Calculated properties

1. In₂Al₂N₃Sb (space group #8): DFT-HSE06 density of states N(E) averaged over approximately EF ± 0.2 eV 0.151 states/eV per atom
2. Sc₃FeO (scandium iron oxide) (space group #221): DFT-PBEsol (remark: without LO-TO splitting) highest phonon wavenumber at q = 0 (without LO–TO splitting) 494 cm-1
3. zirconium germanate (space group #65), (001) in-plane biaxial strain of +3%, no out-of-plane cell relaxation: rigid-ion Morse (force field) strain energy per atom 36.42 meV per atom, average in-plane stress (tensile positive) 16.24 GPa
4. MgZrN2 (space group R-3m): QSGW (remark: doubtful: the step to a band edge, which was taken from another method's bands, may not hold here) theoretical band gap 2.40 eV
5. indium nitride (space group #216), (110) in-plane biaxial strain of -4.5%, no out-of-plane cell relaxation: DFT-r2SCAN average nearest-neighbor distance 2.100 Å, shortest In–neighbor distance in the first coordination shell 2.100 Å, longest center-to-vertex distance in the In coordination polyhedron 2.102 Å
6. Sr₂FeAuP₂ (strontium iron gold phosphide) (space group #187): WC (remark: not the ground state) net magnetization 0.42 Bohr magnetons per atom
7. NaLaHgBr₆ (sodium lanthanum mercury bromide) (space group #149), pressure: 1 GPa: DFT-r2SCAN (remark: without LO-TO splitting) highest phonon wavenumber at q = 0 (without LO–TO splitting) 166 cm-1
8. Sc₃Pt₂In intermetallic (space group #123): LDA+SOC theoretical band gap 0.00 eV
9. CaZrP2 (space group R-3m): DFT-PBEsol Debye temperature (elastic) 455.3 K
10. Pt₃RhCu₂Al₆ intermetallic (space group #107), (001) in-plane biaxial strain of -2%: DFT-HSE06 theoretical band gap 0.00 eV
11. Ni2PtAg3Bi6 (space group R-3), -0.5% biaxial strain in the (0001) plane: DFT-PBEsol theoretical band gap 0.00 eV
12. InMnGaF6 (space group P312), +3% biaxial strain in the (0001) plane, other dimensions held: DFT-r2SCAN net magnetization 0.56 Bohr magnetons per atom
13. AgCu₂ intermetallic (space group #71): DFT-r2SCAN (remark: doubtful: it relaxed to a cell whose proportions differ from the given one's by over 8%) atomic volume 13.4 Å3/atom
14. MgCu₂GeSe₄ (space group #121): revPBE0 theoretical direct gap Eg,dir 1.920 eV
15. MgVI₄ (magnesium vanadium iodide) (space group #166), +3.6% [112̄0] uniaxial strain: DFT (LDA) largest atomic spin magnetic moment 2.979 Bohr magnetons, strain energy per atom 5.945 meV per atom, uniaxial stress (tension positive) 1.731 GPa
16. Ti₂CuAl₃ intermetallic (space group #166), (112̄0) in-plane biaxial strain of +2.25%: DFT-HSE06 atomic volume 15.7 Å3/atom
17. TaNb2Cr2Mo (space group Cmmm): DFT-r2SCAN min. optical phonon freq. at Γ (imag. as negative) 70.84 cm-1
18. ScHfMo₄ intermetallic (space group #216), pressure: 10 GPa: optB88-vdW atomic volume 17.2 Å3/atom
19. YInCO (space group #186): DFT-PBEsol atomic volume 15.4 Å3/atom
20. EuZn₂GaSi (europium zinc gallium silicide) (space group #107): HISS density of states N(E) averaged over approximately EF ± 0.2 eV 0.186 states/eV per atom, electron spin polarization in an energy window around EF -4.13 %, largest atomic spin magnetic moment 6.976 Bohr magnetons
21. Ca₂TeCl₂ (space group #164): WC formation energy per atom -2.12 eV/atom
22. 1T-SnSe2 (space group P-3m1): DFT (LDA) median of the energy distribution of optical transitions 3.544 eV
23. PtPdAl₂ intermetallic (space group #225): DFT-PBEsol bulk elastic modulus 188 GPa
24. TiAuAl intermetallic (space group #216): MACE-MPA-0 (machine-learned potential) bulk elastic modulus 108 GPa